Calculated properties

BeHg₃Se₂Te₂ in No. 25 by PET-MAD-S 1.6 (machine-learned potential) → V/N 29.0 Å³/atom